MgCdS2 (P-4m2), neutral Cd vacancy, 32-atom cell by PBEsol -> total spin moment per cell 2 μB, largest single-site spin moment (m_max) 0.266 μB
rhombohedral CaNi₄O₈ (No. 166), P on the O site (P_O) (site 2 of 2), 12.5% P by r2SCAN -> total spin moment per cell 1 μB
kusachiite (Bi₂CuO₄), Se on the O site (Se_O), 1 in 16 by r2SCAN (remark: not the ground state) -> total spin moment per cell 4 μB, largest single-site spin moment (m_max) 0.633 μB
monoclinic RbGeBr₂I (No. 11), neutral I-on-Ge antisite defect (I_Ge), 30-atom cell by r2SCAN -> total spin moment per cell 1 μB, largest single-site spin moment (m_max) 0.203 μB
tetragonal SrMoO₄, Ir on the Sr site (Ir_Sr), 1 in 4 by PBEsol -> total spin moment per cell 1 μB, largest single-site spin moment (m_max) 0.521 μB
monoclinic MgCrP₂O₇ (No. 5), neutral O monovacancy (V_O) (site 3 of 4), 33-atom cell by r2SCAN -> total spin moment per cell 12 μB, largest single-site spin moment (m_max) 3.361 μB
AcTlI, neutral I monovacancy (V_I) in a sheet, 24-atom cell by PBEsol -> total spin moment per cell 1 μB, largest single-site spin moment (m_max) 0.061 μB
Ag2HgO4 (I41/a), Zn substituting for Ag, 1 in 8 by PBEsol (remark: doubtful: the moment doesn't fit the electron count, so bands are partly filled on this k-mesh) -> total spin moment per cell 0.895 μB, largest single-site spin moment (m_max) 0.161 μB
rhombohedral BiAlO₃, Se on the Bi site (Se_Bi), 1 in 8 by TM -> total spin moment per cell 1 μB, largest single-site spin moment (m_max) 0.392 μB
W3MoS6Se2 (P-6m2), neutral W vacancy (next to 3 S and 3 Se), 36-atom cell by HSE06 (remark: doubtful) -> total spin moment per cell 0.500 μB, largest single-site spin moment (m_max) 0.133 μB
Ba3NiO4 (R-3c), Co substituting for Ni, 1 in 4 by r²SCAN+rVV10 -> total spin moment per cell 9 μB, largest single-site spin moment (m_max) 2.352 μB
johachidolite (CaAlB₃O₇), Cd on the Al site (Cd_Al), 1 in 4 by TASK -> total spin moment per cell 0.999 μB, largest single-site spin moment (m_max) 0.238 μB
antiperovskite Sr₃SnO, Se on the Sn site (Se_Sn), 1 in 8 by TM -> total spin moment per cell 0.000 μB, largest single-site spin moment (m_max) 0.000 μB
cubic TiFeTe (No. 216), Cl on the Te site (Cl_Te), 1 in 16 by LDA (remark: doubtful) -> total spin moment per cell 0.264 μB, largest single-site spin moment (m_max) 0.030 μB
monoclinic Sc₃InAl₄N₈ (No. 6), O on the N site (O_N) (site 3 of 8), 6.25% O by r²SCAN+D3(BJ)-ATM -> total spin moment per cell 0.986 μB, largest single-site spin moment (m_max) 0.108 μB
tetragonal YVO₄ (No. 141), Ge on the vanadium site (Ge_V), 1 in 6 by r2SCAN -> total spin moment per cell 1.001 μB, largest single-site spin moment (m_max) 0.170 μB
cubic InN (No. 216), Nb on the In site (Nb_In), 1 in 16 by MN15 (remark: doubtful) -> total spin moment per cell 0.250 μB, largest single-site spin moment (m_max) 0.016 μB
hexagonal IrCo₆ (No. 187), Fe on the Ir site (Fe_Ir), 16.7% Fe by PBEsol (remark: doubtful: differences from other cells or methods may come from unequal k-meshes, smearings or other settings) -> total spin moment per cell 59.42 μB
chalcopyrite AgAlSe₂ (No. 122), Co on the Al site (Co_Al), 25% Co by r2SCAN (remark: doubtful: the moment doesn't fit the electron count, so bands are partly filled on this k-mesh) -> total spin moment per cell 2.119 μB, largest single-site spin moment (m_max) 2.222 μB
SrHgO2 (R-3m), Bi substituting for Hg, 1 in 7 by PBEsol -> total spin moment per cell 0.999 μB, largest single-site spin moment (m_max) 0.252 μB
tetragonal MnGa₂Se₄ (No. 82), Cr on the Mn site (Cr_Mn), 1 in 5 by vdW-DF-cx -> total spin moment per cell 24 μB, largest single-site spin moment (m_max) 4.410 μB
trigonal CoAl₃ (No. 164), neutral Al monovacancy (V_Al) (12-fold site), 36-atom cell by r²SCAN+rVV10 (remark: doubtful) -> total spin moment per cell 8.114 μB
triclinic Mg₃Cd₃Se₄Te₂ (No. 1), neutral Mg monovacancy (V_Mg) (site 1 of 3), 24-atom cell by vdW-DF2 (remark: doubtful: the moment doesn't fit the electron count, so bands are partly filled on this k-mesh) -> total spin moment per cell 1.332 μB, largest single-site spin moment (m_max) 0.346 μB
trigonal BaIrSbO₆ (No. 149), neutral native Sb interstitial (Sbᵢ), 27-atom cell by mBEEF -> total spin moment per cell 0.997 μB, largest single-site spin moment (m_max) 0.348 μB
trigonal ordered Mg₀.₆₂₅Zn₀.₃₇₅O (No. 156), neutral Mg monovacancy (V_Mg) (site 2 of 5), 48-atom cell by r2SCAN -> total spin moment per cell 1.999 μB, largest single-site spin moment (m_max) 0.222 μB
Al2O3 (Pbcn), Mo substituting for Al, 6.25% Mo by SCAN -> total spin moment per cell 3 μB
hexagonal La₄MnOS₆ (No. 186), F on the O site (F_O), 1 in 4 by r2SCAN (remark: not the ground state) -> total spin moment per cell 19 μB, largest single-site spin moment (m_max) 4.351 μB
trigonal TiSn₃S₈ (No. 156), Sb on the S site (Sb_S) (site 7 of 8), 1 in 24 by r²SCAN+rVV10 (remark: doubtful: the moment doesn't fit the electron count, so bands are partly filled on this k-mesh) -> total spin moment per cell 0.750 μB, largest single-site spin moment (m_max) 0.213 μB
rhombohedral SnSb₂Te₄ (No. 166), Nb on the Sb site (Nb_Sb), 1 in 8 by LAK -> total spin moment per cell 2 μB, largest single-site spin moment (m_max) 1.583 μB
monoclinic Al₂Te₅ (No. 12), Ge on the Al site (Ge_Al), 1 in 10 by rVV10 (remark: doubtful) -> total spin moment per cell 0.426 μB, largest single-site spin moment (m_max) 0.059 μB
LaYAl2O6 (Imm2), neutral Al vacancy, 40-atom cell by r2SCAN -> total spin moment per cell 3 μB, largest single-site spin moment (m_max) 0.471 μB
trigonal TlGeVCl₆ (No. 149), neutral H interstitial (Hᵢ), 27-atom cell by PBEsol -> total spin moment per cell 7 μB, largest single-site spin moment (m_max) 2.069 μB